trigonal At2Sr2Te in No. 164 by r²SCAN+rVV10 -> enthalpy of formation -1.8 eV atom⁻¹
hexagonal boron nitride (BN) in No. 194 by r²SCAN+rVV10 -> theoretical energy band gap 4.0 eV [observed: band gap = 6.4 eV (hexagonal, approximate)]
θ-aluminum(III) oxide, diffusion of oxygen-site nitrogen via oxygen vacancies, q=-1 by r2SCAN meta-GGA (remark: At the highest saddle the closed shell isn't the lowest electronic state; this method missed its lab check) -> migration barrier along [0 1 0] 4.72 eV
tetragonal strontium copper borate (SrCu2(BO3)2) in No. 121 by r2SCAN meta-GGA -> first-neighbor distance r(B–O) 1.36 Å, first-neighbor distance r(Cu–O) 1.92 Å, first-neighbor distance r(Sr–O) 2.61 Å
monoclinic La2(HPO3)3·H2O (100) surface in No. 15, HO termination above H by r2SCAN meta-GGA -> vertical relaxation of surface oxygen (negative towards the centre of the slab) -0.14 Å, vertical relaxation of surface hydrogen (negative towards the centre of the slab) -0.23 Å
gallium mononitride (GaN), migration of the nitrogen vacancy, q=+3 by RPA+ on HSE06's orbitals (remark: not checked against measurements) -> migration energy for a single jump over the second-shortest distance (3.18 Å) 2.52 eV
cubic yttrium sesquioxide, fluorine-vacancy pair (FO–VO) by HSE06 hybrid DFT (remark: at or just beyond a band edge in HSE06) -> (-2/-3) thermodynamic transition level above the valence band edge 5.77 eV, (-2/-3) thermodynamic transition level below the conduction band edge -0.11 eV
orthorhombic AlCuSSe in No. 24, neutral sulfur-site vacancy (VS), S-rich limit by r2SCAN meta-GGA -> unrelaxed defect formation energy 4.72 eV, total magnetic moment change ΔM 0.0 μ_B